First-principles data

| formula | system | functional | remark | result |
|---|---|---|---|---|
| a-Ga-Zn-O (cation ratio Ga:Zn = 1:5) | O atom (bonded to 4 Zn; to 5 Zn without the defect; 3.06 Å from the defect) at interstitial H (charge -1; as a hydroxyl; nearest metals Zn at 2.5 Å, Zn at 2.6 Å, Zn at 2.7 Å, Zn at 2.8 Å and Zn at 2.9 Å) | HSE06 on r²SCAN geometries | such values missed their lab check; a learned potential made the glass; metals trap two of the electrons, and in HSE06 such forms are almost never as stable as charge +1; includes a lasting rearrangement of the glass | nuclear quadrupole coupling constant C_Q of ¹⁷O -2.26 MHz |
| glassy La2O3 | reaction La-O + H2 → La-H + H-O of one molecule with one La-O bond, one typical site with d(La–O) = 2.31 Å, CN(attacked La) = 5 O, CN(leaving O) = 4 La, ∠La–O–La = 98°, 103° and 124° to this bond | r²SCAN+rVV10 | this method missed its lab check on reaction energies; a learned potential made the glass; other bonds change too; the search is unsure in glasses with a metal; the attacked bond doesn't fully break | ΔG_rxn (25 °C, each gas at 1 bar) 0.92 eV; ΔG_rxn (400 °C, each gas at 1 bar) 1.41 eV; ΔG_rxn (900 °C, each gas at 1 bar) 2.06 eV |